formula, symmetry, case, method, remark, maximum zone-center phonon frequency (no LO-TO splitting) [1/cm]
YOs2, Fd-3m, -, DFT (PBEsol), without LO-TO splitting, 218
BaAl2ZrO6, P4/mmm, -, SevenNet-0 (machine-learned potential), without LO-TO splitting, 883
CH3SiNO, Pnma, at 2 GPa, HSE06+D3(BJ), without LO-TO splitting, 2405
As3Al5N7P, P3m1, -, PET-OMAD-S (machine-learned potential), without LO-TO splitting, 811